Computed values

r2SCAN+rVV10 with HSE06 band edges gives Bi2Te3(0001) on a MgSe(100) substrate a valence band offset (Bi2Te3 relative to MgSe) of 0.11 eV and a conduction band offset (Bi2Te3 relative to MgSe) of -2.34 eV. r²SCAN predicts that the 193Ir Mössbauer spectrum of Y8Ir (No. 189) has a quadrupole splitting ΔE_Q of Ir of 3.48 mm/s, a V_zz at the Ir nucleus of 22.5 ×10²¹ V/m² and an EFG asymmetry parameter η at the Ir site of 0.00. r²SCAN gives BaIrSbO6 (No. 149) an Ir quadrupolar coupling magnitude of 693 MHz and a max. NQR freq. (Ir) of 347 MHz. r2SCAN with HSE06 band edges predicts that Re incorporated on the Al sublattice in corundum (Al2O3) (at the chemical potential limit most favorable to the defect) has a defect formation energy E^f for a mid-gap Fermi level of 2.72 eV. r²SCAN predicts that Nb2RhAu (No. 123) has a V_zz at the Nb nucleus of -0.34 ×10²¹ V/m², a Nb quadrupolar coupling magnitude of 2.63 MHz and a max. NQR freq. (Nb) of 0.439 MHz. r²SCAN gives La3Mg3Ir2Pd (P-62m) a V_zz at the Ir nucleus of 17.1 ×10²¹ V/m², an EFG asymmetry parameter η at the Ir site of 0.00, an Ir quadrupolar coupling magnitude of 337 MHz and a max. NQR freq. (Ir) of 169 MHz. r²SCAN gives Na3TiIr3S8 (No. 166) a V_zz at the Ir nucleus of -11.7 ×10²¹ V/m², an EFG asymmetry parameter η at the Ir site of 0.13, an Ir quadrupolar coupling magnitude of 231 MHz and a max. NQR freq. (Ir) of 116 MHz. r2SCAN+rVV10 gives Fm-3m Rb2Te(110) on Ia-3d Y3Al5O12(110) an interfacial work of separation of 0.77 J m-2 and a dipole-induced potential shift at the interface of -0.85 eV. r²SCAN gives ferroelectric RDP (RbH2PO4) an rms displacement of P along the a axis at 298 K of 0.122 Å, a u_rms(P) along b at 298 K of 0.120 Å, an rms vibrational amplitude of phosphorus in the c direction at 298 K of 0.118 Å, an rms displacement of O along the a axis at 298 K of 0.141 Å, a u_rms(O) along b at 298 K of 0.140 Å and an rms vibrational amplitude of oxygen in the c direction at 298 K of 0.148 Å. r²SCAN predicts that La2AlGe (No. 38) has a V_zz at the Al nucleus of 1.61 ×10²¹ V/m², an EFG asymmetry parameter η at the Al site of 0.65, an Al quadrupolar coupling magnitude of 5.71 MHz, a max. NQR freq. (Al) of 1.60 MHz, a V_zz at the Ge nucleus of -3.45 ×10²¹ V/m² and an EFG asymmetry parameter η at the Ge site of 0.63. r2SCAN+SOC gives CrZnAl2 (P4/mmm) an orbital moment per Cr atom (M ∥ c) of -0.010 Bohr magnetons and a m_L(Cr) with spins along the a direction of -0.009 Bohr magnetons. r2SCAN+rVV10 predicts that C2/m Ni3Sn4(100) on Pnma LaBO3(100) (remark: this method failed a lab check: work of separation) has an interfacial work of separation of 0.90 J m-2. r²SCAN predicts that Ti6IrAl (Amm2) has a V_zz at the Ir nucleus of -8.73 ×10²¹ V/m², an EFG asymmetry parameter η at the Ir site of 0.10, an Ir quadrupolar coupling magnitude of 172 MHz and a max. NQR freq. (Ir) of 86.2 MHz. r2SCAN+SOC gives Hf6MnGe2 (P-62m) an orbital moment per Mn atom (M ∥ c) of -0.040 Bohr magnetons. r²SCAN predicts that the 193Ir Mössbauer spectrum of BaSr2IrO6 (No. 14) has a quadrupole splitting ΔE_Q of Ir of 0.73 mm/s, a V_zz at the Ir nucleus of 4.23 ×10²¹ V/m² and an EFG asymmetry parameter η at the Ir site of 0.87. r²SCAN predicts that palmierite-type Sr3(PO4)2 (at T = 300 K) has a κ_ph ∥ a of 1.9 W m-1 K-1 and a κ_L,b of 1.9 W m-1 K-1. r2SCAN+rVV10 with HSE06 band edges predicts that monolayer PbI2 on Rh(111) (remark: this method failed a lab check: a barrier's change between two contacts, against spectra) has a barrier height Φ_Bn of 0.05 eV. r²SCAN gives KH2PO3S (No. 8) an rms displacement of K along the a axis at 298 K of 0.165 Å, a u_rms(K) along b at 298 K of 0.153 Å, an rms vibrational amplitude of potassium in the c direction at 298 K of 0.165 Å, an rms displacement of H along the a axis at 298 K of 0.162 Å, a u_rms(H) along b at 298 K of 0.153 Å and an rms vibrational amplitude of hydrogen in the c direction at 298 K of 0.164 Å. r2SCAN+SOC gives V2FeGe (No. 40) a MCA constant of 0.069 MJ/m³ and a magnetic anisotropy energy (MAE) of 0.022 meV per magnetic atom. r2SCAN with HSE06 band edges predicts that a Hf-on-Si antisite defect in SrHfSi3O9 (No. 188) has a (-1/0) acceptor level below the conduction band of 0.39 eV. HSE06+SOC predicts that holes in the valence band of CsSnPS4 (No. 62) has a S (600 K, doping 1e+18 cm⁻³) of 668 μV K⁻¹, a S (600 K, doping 1e+19 cm⁻³) of 470 μV K⁻¹, a S (600 K, doping 1e+20 cm⁻³) of 270 μV K⁻¹ and a S (600 K, doping 1e+21 cm⁻³) of 67 μV K⁻¹. r2SCAN with HSE06 band edges gives Co on Mg's site in α-Mg2V2O7 (P21/c) (site 4e at 0.15 0.12 0.46) a no-phonon line energy for electron trapping by the defect in charge state +2 of 4.03 eV, an E_rel (e⁻ capture at q = +2) of 0.52 eV, an average phonon energy for electron capture in charge state +2 of 96 meV, a photoluminescence peak energy for radiative recombination of a conduction-band electron with the defect in charge state +2 of 3.51 eV and a FWHM at 300 K of the luminescence from electron capture by a centre of charge +2 of 0.54 eV. r2SCAN+SOC gives FeCo8Ir2 (No. 12) a Fe orbital magnetic moment (spin quantization axis along [101]) of 0.054 Bohr magnetons, an Ir orbital magnetic moment (spin quantization axis along [101]) of 0.090 Bohr magnetons, a μ_orb of Fe (spins ∥ [−0.08 0 1]) of 0.058 Bohr magnetons and a μ_orb of Ir (spins ∥ [−0.08 0 1]) of 0.112 Bohr magnetons. r²SCAN gives Li2ScTiS4 (No. 10) a n(Sc 3d) per atom summed over filled states of 1.7, a n(Ti 3d) per atom summed over filled states of 2.6, a Ti 3d-band center vs. E_F (occupied states) of -2.97 eV, a n(S 3p) per atom summed over filled states of 4.9 and a S 3p-band center vs. E_F (occupied states) of -3.79 eV.